Si2ON2 (disilicon dinitride oxide) [Cmc2_1, orthorhombic], erbium-on-silicon substitution by DD-RSH-CAM (remark: the host's gap may be too wide; this method missed its lab check; 4f levels left out) -> transition level above valence band (0/-1) 2.10 eV, transition level below conduction band (0/-1) 6.01 eV
4H-SiC [P63mc], F on C's site next to P on C's site, 4H polytype, charge 0, on the C site with 4 Si at 1.89 Å by r2SCAN meta-GGA (remark: such values missed their lab check; the frozen core may make Si's shifts 10 to 20% too large) -> initial-state Si 2p binding-energy shift from the perfect crystal (one atom 1.6 Å from the defect's centre) -0.22 eV, initial-state Si 2p binding-energy shift from the perfect crystal (one atom 2.4 Å from the defect's centre) 0.12 eV, initial-state Si 2p binding-energy shift from the perfect crystal (one atom 2.5 Å from the defect's centre, the lower in value of 2 sorts there) -0.59 eV, initial-state Si 2p binding-energy shift from the perfect crystal (one atom 2.5 Å from the defect's centre, the higher in value of 2 sorts there) 0.58 eV, initial-state Si 2p binding-energy shift from the perfect crystal (one atom 2.8 Å from the defect's centre) -0.08 eV, initial-state Si 2p binding-energy shift from the perfect crystal (one atom 3.3 Å from the defect's centre) -0.39 eV
monoclinic hafnium dioxide [P2_1/c, monoclinic], complex of a hafnium-site vacancy and an oxygen-site vacancy, charge -3, spin 1/2, on the O site with 3 Hf at a mean 2.08 Å, about C1 symmetry, nucleus: Hf with 7 O at 2.05 to 2.25 Å, 3.37 Å from the atom with the most spin by PBEsol on HSE06 geometries -> net spin on the atom (in its Voronoi cell) 0.011 electrons
bare W(110), reaction HfCp2Cl2 → C10H9Cl2Hf* + H* (by C-H scission; HfCp2Cl2 = dichlorobis(cyclopentadienyl)hafnium) at a full inhibitor layer of butanethiol (bound by BuSH → C4H9* + S* + ½ H2; 2.7 per nm²), 1.48 nm² cell by r²SCAN+rVV10 (remark: not checked against measurements; the inhibitors move aside, over an unknown barrier) -> transition-state energy (relative to the separated reactants) 1.01 eV, activation barrier (from the adsorbed state) 1.91 eV, shift of the transition-state energy by the inhibitor (inhibited less uninhibited surface, each at its best site) 3.34 eV, reaction energy (from the separated reactants to the adsorbed products) 0.22 eV
Ga2O3 glass, one H2O molecule, at one cell's lowest site, centred 2.3 Å from the nearest atom of the undisturbed glass, closest contact H to O 1.68 Å by rev-vdW-DF2 on r²SCAN+rVV10 geometries (remark: not checked against measurements; a learned potential made the glass; for the intact gas, which may also react with the glass) -> solution energy (from the free gas, negative if bound) -0.65 eV
gas-phase NH3 activation by Ru(CO)4 through oxidative addition to yield RuH(NH2)(CO)4 by PW6B95-D3(BJ)//ωB97X-D3(BJ) (remark: the same calculation in ωB97M-V missed its lab check on activation energies) -> activation enthalpy at 298 K (from separated reactants, singlet path) 93.5 kJ/mol
Ti(CH3)Cl3 on the Si-terminated C49-TiSi2(021) surface (a < c < b) by detailed balance with unit sticking on optB88-vdW//rev-vdW-DF2 (remark: the same calculation in rev-vdW-DF2 missed its lab check on binding energies) -> log10 of the desorption rate constant in s⁻¹ (200 °C) 10.7, log10 of the desorption rate constant in s⁻¹ (300 °C) 11.6, log10 of the desorption rate constant in s⁻¹ (400 °C) 12.2
germanium (100)-(2×1) surface with one OH group and one hydrogen atom per dimer and the groups lined up on one side of the row, band of the N-C stretch of CH3 bonded to N (mixed with the skeletal bend at Hf bonded to three N and O; N-C stretch of CH2 bonded to C and N; the higher in wavenumber of 2 such; 3 modes per cell) at the reacting site after the step O-H* + Hf(NEtMe)4 → O-Hf(NEtMe)3* + HNEtMe, 1.3 nm² cell by r²SCAN+rVV10 (remark: not checked against measurements; this method's intensities are noisy on Si and Ge, and weak ones by twofold or more; the product may have lower forms) -> infrared intensity (per cell, field normal to the surface) 41 km/mol
indium gallium oxide (amorphous, 3 In per 1 Ga), 12 O atoms (those within 4 Å of the defect) at an O vacancy holding one H (charge +1; as H on metal; the missing O was bonded to 1 In and 2 Ga; nearest metals Ga at 1.8 Å, Ga at 2.2 Å, In at 2.3 Å, In at 3.2 Å and Ga at 3.2 Å) by r2SCAN meta-GGA (remark: not checked against measurements; a learned potential made the glass; without the cell's charged background, about 0.2 eV higher per unit of positive charge) -> mean initial-state O 1s binding-energy shift (relative to the same atoms without the defect) 0.15 eV
freestanding monolayer β-antimonene with one adsorbed Au atom by rev-vdW-DF2 (remark: such values missed their lab check) -> transition level above valence band (+1/0) -0.02 eV, transition level below conduction band (+1/0) 1.24 eV, transition level relative to the vacuum level (+1/0) -4.97 eV, transition level above valence band (0/-1) 0.81 eV, transition level below conduction band (0/-1) 0.41 eV, transition level relative to the vacuum level (0/-1) -4.15 eV
reaction Sc(Me-amd)* + H* → Sc* + HMe-amd* on Sc/Si-terminated ScSi(010) (axes c < a < b), HMe-amd: N,N'-dimethylacetamidine, Me-amd: N,N'-dimethylacetamidinate by harmonic transition-state theory on rev-vdW-DF2 (remark: this method missed its lab check on barriers; the program warned about an electronic state) -> log10 of the forward rate constant in s⁻¹ (200 °C, per site at unit coverages) -15.0, log10 of the forward rate constant in s⁻¹ (300 °C, per site at unit coverages) -9.9, log10 of the forward rate constant in s⁻¹ (400 °C, per site at unit coverages) -6.3, log10 of the backward rate constant in s⁻¹ (300 °C, per site at unit coverages) 11.0
gaseous IrCl(CO)3, 10 Pa in 100 Pa of N2 by unimolecular rate theory on ωB97M-V//PBE0-D3(BJ) (remark: this method missed its lab check on main-group rates) -> log10 of an upper bound on the total one-step unimolecular decomposition rate in s⁻¹ (100 °C) -2.8, log10 of an upper bound on the total one-step unimolecular decomposition rate in s⁻¹ (200 °C) 0.7, log10 of an upper bound on the total one-step unimolecular decomposition rate in s⁻¹ (300 °C) 2.7, log10 of an upper bound on the total one-step unimolecular decomposition rate in s⁻¹ (400 °C) 3.9, temperature at which an upper bound on the total one-step unimolecular decomposition rate reaches 0.01 s⁻¹ 115 °C